Simulation summary

| formula | case | method | remark | result |
|---|---|---|---|---|
| a-SiO2 with 4.1 surface OH sites per nm² | band of the Si-I stretch of I bonded to Si (mixed with the skeletal bend at SiH2 bonded to I and O; one mode per cell) at the reacting site after the step O-H* + SiH2I2 → O-SiH2I* + HI, computational cell 1.5 nm² in area | PBEsol | such values missed their lab check in r2SCAN+rVV10; one small patch, and a learned potential made the glass; the product may have lower forms; less sure, as it couples to atoms that were held | harmonic wavenumber 351 cm^-1 |
| H–Si(100)(2×1) with one Si–H bond per dimer atom | band of the bend of SiH bonded to three Si (2 modes per cell) at the reacting site before the step Si-H* + BCl3 → Si-BCl2* + HCl, computational cell 1.2 nm² in area | PBEsol | - | ω_harm (intensity-weighted mean) 582 cm^-1 |